Q: What does r2SCAN shifted to the HSE06 gap give for SrB2TeO6 (space group R-3, No. 148)?
A: The refractive index for 589 nm light polarised normal to the c axis is 2.10 and the refractive index along the c axis at 589 nm is 1.95.